DFT results

Q: What does PBE0 give for RbOs2O6 (space group Fd-3m)?
A: The spin moment of Os is 1.00 μB.